Calculated properties

1. a free-standing (001) film of 4 cation layers cut from polar orthorhombic (Pca21) HfO2, polar axis c, with 2 H2O taken up on each face and 1 × (H⁺ taken off on the positive face and H⁺ added on the negative face) per 26 Å² cell: r2SCAN+rVV10 (remark: not checked against measurements) mean bond distance from O to its 3 nearest-neighbor cations at the surface the polarization points away from 2.09 Å, average Bader charge of 3-fold cation-coordinated oxygen at the negatively polarized surface -1.31 e, mean bond distance from O to its 4 nearest-neighbor cations at the surface the polarization points away from 2.18 Å, average Bader charge of 4-fold cation-coordinated oxygen at the negatively polarized surface -1.34 e, mean M–(μ_1-OH) distance on the P− side 2.14 Å, average Bader charge of OH coordinated to 1 cation on the negatively polarized surface -0.69 e
2. β-N$_{4}$Si$_{3}$, pair made of C on the Si site and C on the Si site (C$_{Si}$–C$_{Si}$), charge -2, Cs symmetry, local vibrational mode: the highest of 3 found about its light atoms, shared by the defect's C and C: PBEsol at r2SCAN's lattice (remark: further local modes may be missing) vibrational wavenumber in the harmonic approximation using a cell with 84 sites and a single k point 1217 cm-1